Q: What does r2SCAN+rVV10 shifted to the HSE06 gap give for Al1 Cs1 P2 S6 Te1 (C2)?
A: The refractive index at long wavelengths is 2.27, the electronic permittivity is 5.16, the refractive index at 589 nm is 2.42, the birefringence at long wavelengths is 0.277, the birefringence at 589 nm is 0.386 and the Abbe number is 10.

Q: What does r2SCAN+U shifted to the HSE06 gap give for Bi2 Co1 Fe1 O6 (P4mm)?
A: The refractive index at long wavelengths is 2.37, the electronic permittivity is 5.61, the refractive index at 589 nm is 2.50, the birefringence at long wavelengths is 0.018, the birefringence at 589 nm is 0.026 and the Abbe number is 13.

Q: What does r2SCAN+rVV10 shifted to the HSE06 gap give for C₁₉H₁₅N₃O (P1̄)?
A: The refractive index at long wavelengths is 1.79, the electronic permittivity is 3.19, the refractive index at 589 nm is 1.83, the birefringence at long wavelengths is 0.245, the birefringence at 589 nm is 0.280 and the Abbe number is 24.

Q: What does r2SCAN+rVV10 shifted to the HSE06 gap give for Au2 K2 Te4 U1 (C2/m)?
A: The refractive index at long wavelengths is 2.97, the electronic permittivity is 8.81, the refractive index at 589 nm is 3.10, the birefringence at long wavelengths is 0.389, the birefringence at 589 nm is 0.149 and the onset of direct absorption at 1 per μm is 1.27 eV.